DFT results

We ran LAK on a 2D sheet of MoS2 and found that its electron affinity is 4.22 eV.

When a 2D sheet of BiGe2SbSe5 is calculated with DFT-LDA (remark: doubtful), the electron affinity is 5.02 eV.

We ran r2SCAN meta-GGA on a 2D sheet of S2Ti (two layers, turned 180°, S over Ti) (remark: doubtful) and found that its electron affinity is 5.88 eV.

We ran optB88-vdW on a 2D sheet of BiSSbTe2 (two layers, parallel, Te over Te) (remark: doubtful) and found that its electron affinity is 4.43 eV.